Calculated properties

At the WC level, trigonal ordered W1.5Mo0.5CSi [P3m1] shows a density of electronic states g(E) within roughly 0.2 eV on either side of the Fermi level of 0.533 states/eV per atom. According to PBEsol, tetragonal Cu3YCa2 [P4/mmm] (at the lattice parameters of Ca2YZn3) has a density of electronic states g(E) within roughly 0.2 eV on either side of the Fermi level of 0.760 states/eV per atom, a ħω_p (directional average) of 4.691 eV, a bare in-plane plasma frequency ω_p,ab of 5.067 eV, a directionally averaged resistivity–mean free path product of 11.35 10⁻¹⁶ Ω m², a ρ_0λ within the basal plane of 10.36 10⁻¹⁶ Ω m² and a (ρλ)_c of 14.05 10⁻¹⁶ Ω m². At the AM05 level, InMnSn [P4/nmm] shows a density of electronic states g(E) within roughly 0.2 eV on either side of the Fermi level of 0.619 states/eV per atom and a largest local magnetic moment (spin contribution) of 2.930 μB. At the PBEsol level, Nb3N [P-6m2] (on the lattice of Re3N) shows a density of electronic states g(E) within roughly 0.2 eV on either side of the Fermi level of 0.765 states/eV per atom and an average Fermi velocity of 3.943 10⁵ m/s. According to PBEsol, Ru2PtCuAl2 [C2] has a density of electronic states g(E) within roughly 0.2 eV on either side of the Fermi level of 0.619 states/eV per atom, a G_VRH of 94.93 GPa, an E_VRH of 248.9 GPa, a ħω_p (directional average) of 3.911 eV, a directionally averaged resistivity–mean free path product of 13.42 10⁻¹⁶ Ω m² and a VRH Poisson's ratio of 0.311. According to HSE06, cubic Zr3ScN [Pm-3m] has a density of electronic states g(E) within roughly 0.2 eV on either side of the Fermi level of 0.709 states/eV per atom. At the N12 level, TiSeTe [C2/m] (on the lattice of HfSeTe) shows a density of electronic states g(E) within roughly 0.2 eV on either side of the Fermi level of 0.421 states/eV per atom. At the rSCAN level, hcp Cd (under uniaxial strain of -2.25% in the [11-20] direction) shows a density of electronic states g(E) within roughly 0.2 eV on either side of the Fermi level of 0.227 states/eV per atom and an applied uniaxial stress (σ > 0 for tension) of -0.257 GPa.